{"compound": "tetragonal Cs₂GeCl₅Br(1 0 0) surface", "space_group": "I4mm, No. 107", "system": "14.7 Å thick film", "method": "HISS", "ionization energy [eV]": 8.07}
{"compound": "Rb2PdF6", "space_group": "Fm-3m", "system": "(111) surface, 9.9 Å film", "method": "PBEsol", "ionization energy [eV]": 6.92}
{"compound": "tetragonal B₂CS(1 1 0) surface", "space_group": "I4̄2d, No. 122", "system": "8.8 Å thick film", "method": "PBEsol", "ionization energy [eV]": 5.03}
{"compound": "HgSe", "system": "neutral Se vacancy in a sheet, 32-atom cell", "method": "HSE03", "remark": "doubtful", "ionization energy [eV]": 5.62}
{"compound": "cubic boron phosphide(1 1 0) surface", "system": "14.4 Å thick film", "method": "HSE06", "ionization energy [eV]": 6.04}
{"compound": "SrMg2F6", "space_group": "P-31m", "system": "(11-20) surface, 10.5 Å film", "method": "LDA", "ionization energy [eV]": 8.65}
{"compound": "orthorhombic Ba₂PbF₆(1 0 0) surface", "space_group": "Immm, No. 71", "system": "6.4 Å thick film", "method": "PBEsol", "ionization energy [eV]": 5.72}
{"compound": "TiS₂I₂", "system": "2D slab", "method": "PBEsol", "ionization energy [eV]": 5.78}